Simulation summary

According to r2SCAN+rVV10, a (111) slab of MgMo₃Co₄Ge₄ (magnesium molybdenum cobalt germanide) in P4̄3m (treated as non-magnetic) has a specific surface energy of 2.45 J/m^2.